First-principles data

Formula & Space group & Functional & Formation energy [eV/atom] \\
\hline
Ir2 O7 Y2 & Fd-3m & HSE & -2.12 \\